Formula	Case	Theory	Remark	Initial-state O 1s binding energy relative to the average for oxygen in the defect-free film [eV]	Defect-induced initial-state shift in the O 1s binding energy of the same atom [eV]
amorphous InGaZnO4 with a low mass density of 5.24 g cm⁻³	O atom (bonded to 1 In, 2 Ga and 1 Zn; 3.12 Å from the defect) at an O vacancy holding one H (charge -1; as H on metal; the missing O was bonded to 1 In, 1 Ga and 1 Zn; nearest metals Zn at 1.6 Å, Ga at 2.1 Å, In at 2.7 Å, In at 3.6 Å and In at 3.7 Å)	DFT-r2SCAN	not checked against measurements; a learned potential made the glass; metals trap two of the electrons, and in HSE06 such forms are almost never as stable as charge +1; includes a lasting rearrangement of the glass; without the cell's charged background, about 0.2 eV higher per unit of positive charge; with the core hole its sign may differ	0.59	0.57